Q: What does r2SCAN ΔSCF on r2SCAN+rVV10 geometries give for a C atom (bonded to H and 2 C, and to Ir of the surface; C-C 1.42 to 1.51 Å, C-surface Ir 2.17 Å; one of 3 alike) of intact adsorbed benzene on Ir(111), with a quarter layer of O in fcc hollows (2×2) (coverage 0.98 per nm²) (remark: its lab check passed, but had no case like this; a bond of the surface opens)?
A: The core-level C 1s binding energy (from the Fermi level, calibrated to one measured line) is 283.85 eV.